First-principles data

LAK on r2SCAN geometries predicts that an O atom (bonded to 1 In, 1 Ga and 1 Zn; 3.99 Å from the defect) at interstitial H (charge +1; as a hydroxyl; nearest metals Zn at 2.4 Å, Zn at 2.6 Å, In at 2.7 Å, Ga at 3.0 Å and In at 3.0 Å) in amorphous InGaZnO4 quenched at 270 K/ps (remark: such values missed their lab check; a learned potential made the glass; includes a lasting rearrangement of the glass) has an electric quadrupole coupling constant C_Q of the O-17 nucleus of 4.60 MHz.